| Crystal | Theory | Remark | Hirshfeld charge on the Pt in the product [e] |
|---|---|---|---|
| vapor-phase oxidative addition (OA) step Pt(PF$_3$)$_3$ + CH$_3$CH$_2$I → Pt(C$_2$H$_5$)I(PF$_3$)$_3$ | ωB97X-D3(BJ) | the path may end in a higher isomer of the product | 0.15 |